According to DFT-PBE, ordered Si0.5Sn0.5 [P-3m1] has a mean Fermi velocity ⟨v_F⟩ of 4.680 10⁵ m/s.
At the DFT-r2SCAN level, a 2D sheet of CdTeMoO6 (uniaxially strained in-plane by +1.5%, normal to a shortest lattice vector) shows an EA of 4.77 eV.